Calculated properties

We ran HISS on MnCoPd2Ni2 (P2/m, no. 10) (remark: doubtful: the cell isn't fully relaxed) and found that its DOS within ~0.2 eV of EF is 0.312 states/eV per atom, its spin polarization near EF is -39.88 % and its maximum atom-resolved spin moment is 4.219 Bohr magnetons.

We ran r2SCAN meta-GGA on Ti3Fe (P6_3/mmc, no. 194) and found that its DOS within ~0.2 eV of EF is 1.173 states/eV per atom.

When Ta5In3 (Cmmm) is calculated with HSE12s, the DOS within ~0.2 eV of EF is 0.440 states/eV per atom.

We ran DFT-LDA on MgIrNiIn (F-43m) and found that its DOS within ~0.2 eV of EF is 0.459 states/eV per atom and its average band velocity magnitude at EF is 5.259 10⁵ m/s.

We ran TM on Y3PbC (Pm-3m, no. 221) (-1.6% equibiaxial strain in (110)) and found that its DOS within ~0.2 eV of EF is 0.451 states/eV per atom, its strain energy is 7.454 meV/atom and its average in-plane stress (tensile positive) is -3.218 GPa.

We ran GGA-PBEsol on MnIrZn4 (Immm) (remark: not the ground state) and found that its DOS within ~0.2 eV of EF is 0.487 states/eV per atom, its spin polarization near EF is -43.07 %, its modulus of rigidity (Hill average) is 72.96 GPa, its E_Hill is 188.3 GPa, its maximum atom-resolved spin moment is 3.525 Bohr magnetons and its Hill-averaged Poisson ratio is 0.290.

When Ca2AgAuAs2 (P-6m2, no. 187) is calculated with SCAN, the DOS within ~0.2 eV of EF is 0.033 states/eV per atom.

When Mo3CoPt2Ni2 (Pmmm, no. 47) is calculated with GGA-PBEsol, the DOS within ~0.2 eV of EF is 1.082 states/eV per atom, the spin polarization near EF is 0.05 % and the maximum atom-resolved spin moment is 0.233 Bohr magnetons.

When HfTiCu (P4/nmm, no. 129) (-1.5% equibiaxial strain in (110)) is calculated with OFR2, the DOS within ~0.2 eV of EF is 0.574 states/eV per atom.

When VZnGa (P6_3/mmc, no. 194) is calculated with r2SCAN+D3(BJ), the DOS within ~0.2 eV of EF is 0.561 states/eV per atom, the spin polarization near EF is 11.13 % and the maximum atom-resolved spin moment is 1.534 Bohr magnetons.

When Sc4SnTe3 (Pm-3m, no. 221) is calculated with r2SCAN+SOC, the DOS within ~0.2 eV of EF is 0.468 states/eV per atom.

When CaRh3Ga2 (P6/mmm, no. 191) is calculated with HSE06 hybrid DFT, the DOS within ~0.2 eV of EF is 0.338 states/eV per atom, the modulus of rigidity (Hill average) is 63.73 GPa, the E_Hill is 165.5 GPa, the C11 is 198.0 GPa, the C12 is 69.30 GPa and the C13 is 121.3 GPa.